Simulation summary

Q: What does HSE06 hybrid DFT give for PbNiF6 (space group R-3)?
A: The calculated smallest direct band-gap energy Eg,dir is 2.93 eV.

Q: What does r2SCAN meta-GGA give for Nb7S8 (space group P3m1, no. 156)?
A: The ΔEf is -1.17 eV atom⁻¹.